Pt7In3 (space group #12), +1.6% uniaxial strain along [010]; r2SCAN meta-GGA; atomic volume 17 Å³/atom
InYAl2N4 (space group #156), -1.5% biaxial strain in the (0001) plane; DFT (PBEsol); atomic volume 13 Å³/atom
LaMnGe (space group P4/nmm), -1% uniaxial strain along [001]; DFT (PBEsol); computed band gap E_g 0.0 eV
V3Cr2 (space group I4/mmm); SevenNet-l3i5 (machine-learned potential); elastic stiffness coefficient c44 40.47 GPa; polycrystalline Poisson's ratio ν (Hill average) 0.398; polycrystalline longitudinal sound velocity 6.749 km s⁻¹; polycrystalline shear wave velocity 2.779 km s⁻¹; Debye temperature from elastic constants 403.2 K
HfZrAg (space group #129); r2SCAN meta-GGA; atomic volume 21 Å³/atom
GdPd2P2 (space group #139); DFT (PBEsol); atomic volume 16 Å³/atom
Ga4N2AsSb (space group #115); DFT (PBEsol); atomic volume 18 Å³/atom
UPd2Si2 (space group #139), +3.6% biaxial strain in the (001) plane, other dimensions held; LDA+SOC; density of states within about 0.4 eV of the Fermi energy 1.466 states/eV per atom; maximum site-projected spin moment 1.530 Bohr magnetons; largest orbital moment magnitude on any atom 2.750 Bohr magnetons; vs expt.: unstrained UPd2Si2 (ThCr2Si2 type, I4/mmm): ordered moment = 2 μB (for U)